Simulation summary

DFT-r2SCAN predicts that Sr3Mn2O8 (space group R-3m) has a stabilisation of the most favourable collinear or non-collinear magnetic structure with respect to FM of 6 meV per magnetic atom.